{"formula": "C7H7IN2S", "sg": "P-1", "case": "at 2 GPa", "xc": "rVV10", "average electron effective mass [m_e]": 2.48}
{"formula": "wurtzite MgSe", "sg": "P63mc", "case": "-0.75% uniaxial strain along [11-20]", "xc": "WC", "average electron effective mass [m_e]": 0.18}
{"formula": "HfO3", "sg": "Cmcm", "case": "+1% biaxial strain in the (010) plane", "xc": "rev-vdW-DF2", "average electron effective mass [m_e]": 1.03}
{"formula": "C10H14O4Pt", "sg": "P-1", "case": "-1% biaxial strain in the (001) plane", "xc": "HSE06", "average electron effective mass [m_e]": 2.37}
{"formula": "lead metaborate", "sg": "Cccm", "xc": "r²SCAN-L", "average electron effective mass [m_e]": 1.04}
{"formula": "RbCdCl2Br", "sg": "P4/mmm", "case": "+1% uniaxial strain along [001]", "xc": "r²SCAN+D3(BJ)", "average electron effective mass [m_e]": 0.25}
{"formula": "zinc cyanamide", "sg": "P6_3/mmc", "xc": "LDA", "average electron effective mass [m_e]": 0.45}
{"formula": "C4H6Cl10Si4", "sg": "P-1", "xc": "rVV10", "average electron effective mass [m_e]": 0.82}
{"formula": "TlInCl6", "sg": "C2", "xc": "rev-vdW-DF2", "average electron effective mass [m_e]": 0.66}
{"formula": "C8H6O4S2W", "sg": "P-1", "case": "at 1 GPa", "xc": "r²SCAN+rVV10", "average electron effective mass [m_e]": 2.91}
{"formula": "C10H20MgO12", "sg": "P-1", "case": "at 1.5 GPa", "xc": "HLE17", "average electron effective mass [m_e]": 2.51}
{"formula": "Al2S3", "sg": "I41md", "xc": "mBJ+SOC", "average electron effective mass [m_e]": 0.48}